Simulation summary

Within r²SCAN, a (1 0 1)-oriented surface of Nb3IrPt2 in P4/mmm, #123 (10.9 Å slab) is found to have a density of states within about 0.2 eV of the Fermi level of 0.860 states/eV per atom.

A slab model of the (110) surface of Sr4ZnIn (about 8 Å thick, with aluminum in place of the outermost indium) was studied in HSE06, where its density of states within about 0.2 eV of the Fermi level equals 0.730 states/eV per atom.

A (10-10)-oriented surface of CaAg4ZnGa2 in R-3m, #166 (5.1 Å slab) was studied in r²SCAN (remark: doubtful), where its density of states within about 0.2 eV of the Fermi level equals 0.373 states/eV per atom.

A slab model of the (100) surface of PdGa3 (about 8 Å thick, with aluminum in place of the outermost gallium) was studied in r²SCAN (remark: doubtful), where its density of states within about 0.2 eV of the Fermi level equals 0.348 states/eV per atom.